Computed values

Calculations on hexagonal La₂IrAs₂ (lanthanum iridium arsenide) [P6₃/mmc, no. 194] with r²SCAN yield a calculated density of 8.18 g/cc, an energy above the lowest-energy combination of other phases of 97 meV per atom, a cohesive energy per atom of 5.52 eV per atom and a D(EF) of 0.53 per eV per atom.
With r2SCAN+D4, we obtain for triclinic (HCl)(C₆HO₂Cl₃) [P1, no. 1] a calculated density of 1.85 g/cc and an energy above the lowest-energy combination of other phases of 248 meV per atom.